First-principles data

Bi3ClO4 in C2/c by DFT-PBE => enthalpy of formation -1.2 eV atom⁻¹
Ba2InLaSe5 in Cmc21 by DFT-r2SCAN => enthalpy of formation -1.9 eV atom⁻¹
Li3Mg3Cu in R3m by DFT-r2SCAN => enthalpy of formation 0.0 eV atom⁻¹
Be2N2Sr in I4/mcm by r2SCAN+rVV10 => enthalpy of formation -1.3 eV atom⁻¹
In17Mo4S32 in Cmm2 by DFT-r2SCAN (remark: the magnetic order is undecided) => net magnetic moment μ 0.0 Bohr magnetons per atom
Cu4Nb5Si4 in I4/m by DFT-r2SCAN => enthalpy of formation -0.5 eV atom⁻¹
AsRhRu in P4/nmm by DFT-r2SCAN => enthalpy of formation -0.2 eV atom⁻¹
thortveitite-type Cd2O7V2 by DFT-HSE06 => calculated Eg (direct) 4.20 eV
BeCo4Fe3 in Im-3m by DFT-PBE => maximum local magnetic moment 2.70 μ_B, μ_0M_s 1.83 T, magnitude of the spin polarization at the Fermi level 14 %, energetic preference for ferromagnetism over the lowest-lying alternative ordering 141 meV per magnetic atom
OTl2 in R-3m by DFT-r2SCAN => net magnetic moment μ 0.0 Bohr magnetons per atom
BKS2 in Immm by r2SCAN+rVV10 => enthalpy of formation -0.9 eV atom⁻¹
Cu2Li2O3 in C2/m by DFT-r2SCAN => volumetric mass density 4.68 g/cc, cohesive energy 4.06 eV atom⁻¹
Mn2NRbTe in I4mm by DFT-r2SCAN => net magnetic moment μ 0.0 Bohr magnetons per atom
V4WO13 in Pmm2 by DFT-PBEsol => calculated Eg (direct) 1.56 eV
LuZrHgGa2 in Cmmm by DFT-r2SCAN => atomic volume 20 Å³ per atom
Ag2HfTe4Zn in P-42m by DFT-r2SCAN => volumetric mass density 6.16 g/cc, decomposition energy (negative if stable) 20 meV per atom, cohesive energy 3.36 eV atom⁻¹
BiGaO6Sr2 in I4/m by DFT-HSE06 => calculated electronic band gap 1.8 eV
CrF6KPd in Cc by r2SCAN+U => volumetric mass density 4.09 g/cc
BaSrMn2As4 in Amm2 by DFT-r2SCAN => calculated electronic band gap 0.2 eV
Zn2Al2S5 in R-3m by r2SCAN+rVV10 => calculated Eg (direct) 1.45 eV
MoN2Ta in Pmmn by DFT-r2SCAN => shear elastic modulus 247 GPa, Young modulus 599 GPa
Ag2Sn2Te3 in R-3m by r2SCAN+rVV10 => volumetric mass density 6.97 g/cc, decomposition energy (negative if stable) 25 meV per atom, cohesive energy 3.14 eV atom⁻¹
AlCs2S4Sc in C2/c, gap: HSE06, wavelength: 589, thickness: 500 by r2SCAN with independent particles and HSE06's gap, at long wavelengths => long-wavelength refractive index (IPA) 1.97, long-wavelength birefringence in the independent-particle approximation 0.018
Bi3Cs2Tl3 in R3m by DFT-PBE => net magnetic moment μ 0.0 Bohr magnetons per atom
Al2Ba3Ge3 in Cmcm by DFT-r2SCAN => atomic volume 32 Å³ per atom
Fe2Li2MoO5 in P-1 by r2SCAN+U => atomic volume 10 Å³ per atom
EuCl2 in Pnma by DFT-HSE06 => HSE06 band gap 3.37 eV
CrTh2VS6 in P21/m by DFT-r2SCAN => volumetric mass density 6.13 g/cc, cohesive energy 5.61 eV atom⁻¹
RhTeTi in F-43m by DFT-PBE => net magnetic moment μ 0.3 Bohr magnetons per atom
AuNaSe in Fddd by r2SCAN+rVV10 => volumetric mass density 6.62 g/cc, decomposition energy (negative if stable) 26 meV per atom, cohesive energy 3.22 eV atom⁻¹
BaH3Na in I4/mcm, gap: HSE06, wavelength: 589, thickness: 500 by r2SCAN with independent particles and HSE06's gap => polarization-dependent absorption edge shift 0.26 eV, optical absorption coefficient α at 589 nm 0.00 per μm, IPA optical dielectric constant 3.73, Abbe coefficient 14.9
AsOs2SbTe2 in P21 by DFT-r2SCAN => B0 136 GPa